DFT results

crystal	case	functional	remark	Ga 1s binding energy shift in the initial-state approximation, relative to the Ga mean in the pristine film [eV]	initial-state Ga 1s core-level shift (CLS) from the same atom's binding energy in the pristine structure [eV]
amorphous indium gallium oxide with an atomic In:Ga ratio of 1:5	Ga atom (bonded to 4 O; 2.46 Å from the defect) at interstitial H (charge -1; as a hydroxyl; nearest metals Ga at 2.5 Å, Ga at 2.5 Å, Ga at 2.6 Å, Ga at 2.6 Å and Ga at 2.9 Å)	r2SCAN	not checked against measurements; a learned potential made the glass; metals trap two of the electrons, and in HSE06 such forms are almost never as stable as charge +1; includes a lasting rearrangement of the glass; without the cell's charged background, about 0.2 eV higher per unit of positive charge; with the core hole its sign may differ	0.33	0.08